Simulation summary

r2SCAN ΔSCF on r2SCAN+rVV10 geometries gives an S atom (in F4S, which has no bond to the surface; bonded to 4 F) of reacted SF6 (split into F4S (with no bond to the surface) and 2 × F (on Si)) on OH/H-terminated Si0.5Ge0.5(100) (OH on Si and H on Ge of each dimer, alternating sides along the row) (coverage 0.82 per nm²) (remark: not checked against measurements; one random arrangement of the alloy; other products may be lower) a S 2p3/2 binding-energy shift excluding final-state relaxation, relative to S coordinated to 6 F in gaseous SF6 of -3.50 eV.